Calculated properties

elpasolite Cs₂NaYBr₆ was studied in r2SCAN+rVV10, where its net spin moment equals 0.0 Bohr magnetons per atom.
Within PBE, ordered CoSe₁.₅S₇.₅ in No. 146 is found to have a net spin moment of 0.0 Bohr magnetons per atom.